Simulation summary

tetragonal BaBiO$_{2}$I [No. 107] by GGA-PBEsol (remark: without LO-TO splitting) -> ω$_{max}$(Γ) 392 cm-1
hexagonal ReCoGe [No. 194] by GGA-PBEsol (remark: without LO-TO splitting) -> ω$_{max}$(Γ) 289 cm-1